Calculated properties

| Crystal | System | Theory | Remark | Result |
|---|---|---|---|---|
| MoHCp(CO)3/CH3CH2OH thermal ALD process for Mo on Mo(110) | doses: 10 Pa for 2 s then 100 Pa for 10 s, with 5 s purges | a mean-field microkinetic model on RPBE//rev-vdW-DF2 (worse than guessing on published processes) | this model missed its lab check; the model has no sink for the precursor's carbon, so any that stays limits growth; no growth of Mo, with solid C favoured; that may be false, as this functional puts deposition too far uphill; the precursor alone deposits more if its residues can form a compound | net areal density of Mo atoms added per cycle at 300 °C 0.00 atoms/nm² |
| thermal ALD of MoSi2 on Si-terminated tetragonal MoSi2(112) from Mo((CH3)3CN)2(N(CH3)2)2, then Si2Cl6, then H2 | doses: 10 Pa for 2 s then 100 Pa for 10 s then 100 Pa for 10 s, with 5 s purges | a mean-field microkinetic model on rev-vdW-DF2 (worse than guessing on published processes) | this model missed its lab check; growth from the precursor alone may be false; the model has no sink for the precursor's carbon, so any that stays limits growth; some by-products' volatility is assumed; saturation is unsure, as dense layers rebuild the surface; no growth of MoSi2, with solid Si3N4 favoured; that may be false, as this functional puts deposition too far uphill | net areal density of Mo atoms added per cycle at 100 °C 0.00 atoms/nm²; net areal density of Si atoms added per cycle at 100 °C 0.00 atoms/nm²; net areal density of Mo atoms added per cycle at 400 °C 0.046 atoms/nm²; net areal density of Si atoms added per cycle at 400 °C 0.093 atoms/nm² |
| thermally activated (plasma-free) ALD of Mo3Si on Mo3Si(110) with Si termination, half-cycles in the order Mo(C6H6)2, Si3H8 | doses: 10 Pa for 2 s then 100 Pa for 10 s, with 5 s purges | a mean-field microkinetic model on RPBE//rev-vdW-DF2 (worse than guessing on published processes) | this model missed its lab check; the model has no sink for the precursor's carbon, so any that stays limits growth; no growth of Mo3Si; that may be false, as this functional puts deposition too far uphill | net areal density of Mo atoms added per cycle at 400 °C 0.00 atoms/nm²; net areal density of Si atoms added per cycle at 400 °C 0.00 atoms/nm² |